r2SCAN+rVV10 run on (111)-oriented polar orthorhombic Hf₀.₅Zr₀.₅O₂ (space group Pca2_1) between short-circuited (0001)-oriented ruthenium electrodes, 6 cation planes thick, ordered alloy, hcp Ru strained to fit the film, abrupt single-domain model, polarization counted from cubic fluorite, with Mg in place of all the outermost cations and 1 O removed for each outermost cation at its top interface, polarized toward the top interface, at the interface that the polarization points away from (remark: not checked against measurements) finished: areal density of O(film)–Ru(electrode) contacts = 11.0 per nm², minimum d(O–Ru) across the interface (film O, electrode Ru) = 1.98 angstrom, mean contact distance d(O_film–Ru_electrode) = 2.18 angstrom, areal density of Zr(film)–Ru(electrode) contacts = 17.7 per nm², minimum d(Zr–Ru) across the interface (film Zr, electrode Ru) = 2.96 angstrom, mean contact distance d(Zr_film–Ru_electrode) = 3.45 angstrom
r2SCAN+rVV10 run on a shorted capacitor of polar (Pca21) HfO2 (111) between Ru(0001) electrodes, 6 cation planes thick, hcp Ru strained to fit the film, abrupt single-domain model, polarization counted from cubic fluorite, with 1/2 O added for each outermost cation at its top interface, polarized away from the top interface, at the interface that the polarization points toward (remark: not checked against measurements) finished: areal density of O(film)–Ru(electrode) contacts = 6.7 per nm², minimum d(O–Ru) across the interface (film O, electrode Ru) = 2.05 angstrom, mean contact distance d(O_film–Ru_electrode) = 2.10 angstrom, areal density of Hf(film)–Ru(electrode) contacts = 31.2 per nm², minimum d(Hf–Ru) across the interface (film Hf, electrode Ru) = 2.99 angstrom, mean contact distance d(Hf_film–Ru_electrode) = 3.36 angstrom